Simulation summary

With r²SCAN, we obtain for FeZnZr (Imma) a ħω_p of 3.86 eV, a vF,rms of 3.64 ×10⁵ m/s, a product of resistivity and mean free path of 13.0 ×10⁻¹⁶ Ω m², a smallest principal plasma frequency of 3.48 eV, a maximum plasma frequency of 4.14 eV and a ρλ along the most favorable axis of 11.8 ×10⁻¹⁶ Ω m².
With r²SCAN, we obtain for Ca2InPt4Si3 (P-4m2) a ħω_p of 4.52 eV, a vF,rms of 5.73 ×10⁵ m/s, a product of resistivity and mean free path of 14.2 ×10⁻¹⁶ Ω m², a smallest principal plasma frequency of 2.53 eV, a maximum plasma frequency of 5.24 eV and a ρλ along the most favorable axis of 10.5 ×10⁻¹⁶ Ω m².
Calculations on Na3Mn2Cl8 (C2/m) with r2SCAN+U+rVV10 yield a ħω_p of 0.83 eV, a vF,rms of 0.99 ×10⁵ m/s, a product of resistivity and mean free path of 78.2 ×10⁻¹⁶ Ω m², a smallest principal plasma frequency of 0.68 eV, a maximum plasma frequency of 0.98 eV and a ρλ along the most favorable axis of 61.4 ×10⁻¹⁶ Ω m².
With r²SCAN, we obtain for Ag4Mg3Zr (P4/mmm) a ħω_p of 6.14 eV, a vF,rms of 8.36 ×10⁵ m/s, a product of resistivity and mean free path of 11.3 ×10⁻¹⁶ Ω m², a smallest principal plasma frequency of 5.22 eV, a maximum plasma frequency of 6.56 eV and a ρλ along the most favorable axis of 9.84 ×10⁻¹⁶ Ω m².
Calculations on BaLaMnS4 (Cmcm) with r²SCAN yield a ħω_p of 1.53 eV, a vF,rms of 4.21 ×10⁵ m/s, a product of resistivity and mean free path of 96.1 ×10⁻¹⁶ Ω m², a smallest principal plasma frequency of 0.80 eV, a maximum plasma frequency of 1.80 eV and a ρλ along the most favorable axis of 70.5 ×10⁻¹⁶ Ω m².
With r²SCAN, we obtain for Sr2PdAgP2 (P-6m2) a ħω_p of 3.69 eV, a vF,rms of 7.73 ×10⁵ m/s, a product of resistivity and mean free path of 28.3 ×10⁻¹⁶ Ω m², a smallest principal plasma frequency of 0.14 eV, a maximum plasma frequency of 4.52 eV and a ρλ along the most favorable axis of 18.9 ×10⁻¹⁶ Ω m².
With r²SCAN, we obtain for Ni3VZn2 (P4/mmm) a ħω_p of 5.08 eV, a vF,rms of 4.42 ×10⁵ m/s, a product of resistivity and mean free path of 9.22 ×10⁻¹⁶ Ω m², a smallest principal plasma frequency of 5.02 eV, a maximum plasma frequency of 5.20 eV and a ρλ along the most favorable axis of 8.96 ×10⁻¹⁶ Ω m².
Calculations on Ba2LaO6Re (Fm-3m) with r²SCAN yield a ħω_p of 1.84 eV, a vF,rms of 2.24 ×10⁵ m/s, a product of resistivity and mean free path of 34.3 ×10⁻¹⁶ Ω m² and a transport spin polarisation of 100 %.
Calculations on Al2Ba (Imma) with r²SCAN yield a ħω_p of 1.79 eV, a vF,rms of 5.43 ×10⁵ m/s, a product of resistivity and mean free path of 88.5 ×10⁻¹⁶ Ω m², a smallest principal plasma frequency of 1.34 eV, a maximum plasma frequency of 2.19 eV and a ρλ along the most favorable axis of 61.9 ×10⁻¹⁶ Ω m².
With r²SCAN, we obtain for In3NiPd2Y3 (P-62m) a ħω_p of 3.71 eV, a vF,rms of 3.56 ×10⁵ m/s, a product of resistivity and mean free path of 15.1 ×10⁻¹⁶ Ω m², a smallest principal plasma frequency of 2.98 eV, a maximum plasma frequency of 4.86 eV and a ρλ along the most favorable axis of 9.97 ×10⁻¹⁶ Ω m².
Calculations on Na2ZrOsO6 (Fm-3m) with r²SCAN yield a ħω_p of 2.17 eV, a vF,rms of 2.71 ×10⁵ m/s and a product of resistivity and mean free path of 29.6 ×10⁻¹⁶ Ω m².
With r²SCAN, we obtain for AuGaZr2 (P4/mmm) a ħω_p of 5.00 eV, a vF,rms of 4.46 ×10⁵ m/s, a product of resistivity and mean free path of 9.51 ×10⁻¹⁶ Ω m², a smallest principal plasma frequency of 3.80 eV, a maximum plasma frequency of 5.50 eV and a ρλ along the most favorable axis of 7.77 ×10⁻¹⁶ Ω m².
Calculations on PdPt2Rh4 (R-3m) with r²SCAN yield a ħω_p of 7.23 eV, a vF,rms of 4.49 ×10⁵ m/s, a product of resistivity and mean free path of 4.65 ×10⁻¹⁶ Ω m², a smallest principal plasma frequency of 6.40 eV, a maximum plasma frequency of 7.61 eV and a ρλ along the most favorable axis of 4.13 ×10⁻¹⁶ Ω m².
With r²SCAN, we obtain for Fe5PtRh2 (I4/mmm) a ħω_p of 5.28 eV, a vF,rms of 4.44 ×10⁵ m/s, a product of resistivity and mean free path of 10.8 ×10⁻¹⁶ Ω m², a smallest principal plasma frequency of 5.27 eV, a maximum plasma frequency of 5.31 eV and a ρλ along the most favorable axis of 10.2 ×10⁻¹⁶ Ω m².
With r2SCAN+rVV10, we obtain for TiTaSe4 (P2/m) a ħω_p of 3.46 eV, a vF,rms of 5.20 ×10⁵ m/s, a product of resistivity and mean free path of 21.9 ×10⁻¹⁶ Ω m², a smallest principal plasma frequency of 1.17 eV, a maximum plasma frequency of 4.36 eV and a ρλ along the most favorable axis of 14.0 ×10⁻¹⁶ Ω m².
Calculations on LaPd3Si (P4mm) with r²SCAN yield a ħω_p of 4.18 eV, a vF,rms of 4.81 ×10⁵ m/s, a product of resistivity and mean free path of 15.4 ×10⁻¹⁶ Ω m², a smallest principal plasma frequency of 3.82 eV, a maximum plasma frequency of 4.83 eV and a ρλ along the most favorable axis of 12.1 ×10⁻¹⁶ Ω m².
Calculations on MnSnTi (P63/mmc) with r²SCAN yield a ħω_p of 4.22 eV, a vF,rms of 4.52 ×10⁵ m/s, a product of resistivity and mean free path of 13.8 ×10⁻¹⁶ Ω m², a smallest principal plasma frequency of 3.42 eV, a maximum plasma frequency of 5.47 eV and a ρλ along the most favorable axis of 9.66 ×10⁻¹⁶ Ω m².
With r²SCAN, we obtain for As4HfNi4Ti2 (Pm) a ħω_p of 1.00 eV, a vF,rms of 1.86 ×10⁵ m/s, a product of resistivity and mean free path of 96.6 ×10⁻¹⁶ Ω m², a smallest principal plasma frequency of 0.76 eV, a maximum plasma frequency of 1.19 eV and a ρλ along the most favorable axis of 64.9 ×10⁻¹⁶ Ω m².
Calculations on Ag4In2La3 (C2/m) with r²SCAN yield a ħω_p of 3.23 eV, a vF,rms of 3.65 ×10⁵ m/s, a product of resistivity and mean free path of 19.2 ×10⁻¹⁶ Ω m², a smallest principal plasma frequency of 2.69 eV, a maximum plasma frequency of 3.52 eV and a ρλ along the most favorable axis of 16.8 ×10⁻¹⁶ Ω m².
Calculations on HfZrAu6 (Pmm2) with r²SCAN yield a ħω_p of 4.51 eV, a vF,rms of 5.68 ×10⁵ m/s, a product of resistivity and mean free path of 14.4 ×10⁻¹⁶ Ω m², a smallest principal plasma frequency of 3.65 eV, a maximum plasma frequency of 5.47 eV and a ρλ along the most favorable axis of 9.76 ×10⁻¹⁶ Ω m².
Calculations on CaGa4Ru (Pmma) with r²SCAN yield a ħω_p of 3.97 eV, a vF,rms of 4.89 ×10⁵ m/s, a product of resistivity and mean free path of 16.6 ×10⁻¹⁶ Ω m², a smallest principal plasma frequency of 2.57 eV, a maximum plasma frequency of 5.08 eV and a ρλ along the most favorable axis of 10.8 ×10⁻¹⁶ Ω m².
Calculations on Pd6AgZn5 (Immm) with r²SCAN yield a ħω_p of 6.35 eV, a vF,rms of 10.5 ×10⁵ m/s, a product of resistivity and mean free path of 13.3 ×10⁻¹⁶ Ω m², a smallest principal plasma frequency of 5.37 eV, a maximum plasma frequency of 7.62 eV and a ρλ along the most favorable axis of 9.36 ×10⁻¹⁶ Ω m².
With r2SCAN+U, we obtain for Pu2ClF6 (Immm) a ħω_p of 0.44 eV, a vF,rms of 0.43 ×10⁵ m/s, a product of resistivity and mean free path of 116 ×10⁻¹⁶ Ω m², a smallest principal plasma frequency of 0.08 eV, a maximum plasma frequency of 0.66 eV and a ρλ along the most favorable axis of 52.5 ×10⁻¹⁶ Ω m².
With r2SCAN+rVV10, we obtain for CrTe2Y6 (P-62m) a ħω_p of 1.06 eV, a vF,rms of 1.44 ×10⁵ m/s, a product of resistivity and mean free path of 67.3 ×10⁻¹⁶ Ω m², a smallest principal plasma frequency of 0.89 eV, a maximum plasma frequency of 1.33 eV and a ρλ along the most favorable axis of 43.9 ×10⁻¹⁶ Ω m².
With r²SCAN, we obtain for Ge6Pd4Y5 (Immm) a ħω_p of 2.19 eV, a vF,rms of 3.71 ×10⁵ m/s, a product of resistivity and mean free path of 43.5 ×10⁻¹⁶ Ω m², a smallest principal plasma frequency of 1.57 eV, a maximum plasma frequency of 3.00 eV and a ρλ along the most favorable axis of 26.8 ×10⁻¹⁶ Ω m².
Calculations on IrRuS4 (P21/c) with r²SCAN yield a ħω_p of 2.35 eV, a vF,rms of 2.85 ×10⁵ m/s, a product of resistivity and mean free path of 28.2 ×10⁻¹⁶ Ω m², a smallest principal plasma frequency of 2.14 eV, a maximum plasma frequency of 2.65 eV and a ρλ along the most favorable axis of 22.2 ×10⁻¹⁶ Ω m².
With r²SCAN, we obtain for CLa2Sc2Si2 (I4/mmm) a ħω_p of 1.22 eV, a vF,rms of 4.20 ×10⁵ m/s, a product of resistivity and mean free path of 148 ×10⁻¹⁶ Ω m², a smallest principal plasma frequency of 1.00 eV, a maximum plasma frequency of 1.32 eV and a ρλ along the most favorable axis of 134 ×10⁻¹⁶ Ω m².
Calculations on CGa2La4 (I4/mmm) with r²SCAN yield a ħω_p of 0.82 eV, a vF,rms of 2.67 ×10⁵ m/s, a product of resistivity and mean free path of 225 ×10⁻¹⁶ Ω m², a smallest principal plasma frequency of 0.60 eV, a maximum plasma frequency of 1.13 eV and a ρλ along the most favorable axis of 131 ×10⁻¹⁶ Ω m².
With r²SCAN, we obtain for AuCaMg3 (P21/m) a ħω_p of 4.75 eV, a vF,rms of 6.28 ×10⁵ m/s, a product of resistivity and mean free path of 14.8 ×10⁻¹⁶ Ω m², a smallest principal plasma frequency of 4.09 eV, a maximum plasma frequency of 5.73 eV and a ρλ along the most favorable axis of 10.7 ×10⁻¹⁶ Ω m².
With r²SCAN, we obtain for Al2IrTi8 (Immm) a ħω_p of 1.95 eV, a vF,rms of 1.83 ×10⁵ m/s, a product of resistivity and mean free path of 25.6 ×10⁻¹⁶ Ω m², a smallest principal plasma frequency of 1.37 eV, a maximum plasma frequency of 2.32 eV and a ρλ along the most favorable axis of 18.9 ×10⁻¹⁶ Ω m².
With r²SCAN, we obtain for AuSc3Zn (Cmcm) a ħω_p of 2.66 eV, a vF,rms of 3.03 ×10⁵ m/s, a product of resistivity and mean free path of 23.5 ×10⁻¹⁶ Ω m², a smallest principal plasma frequency of 1.23 eV, a maximum plasma frequency of 3.19 eV and a ρλ along the most favorable axis of 17.1 ×10⁻¹⁶ Ω m².
With r²SCAN, we obtain for NSc4 (C2/c) a ħω_p of 1.29 eV, a vF,rms of 1.23 ×10⁵ m/s, a product of resistivity and mean free path of 39.9 ×10⁻¹⁶ Ω m², a smallest principal plasma frequency of 1.14 eV, a maximum plasma frequency of 1.54 eV and a ρλ along the most favorable axis of 29.3 ×10⁻¹⁶ Ω m².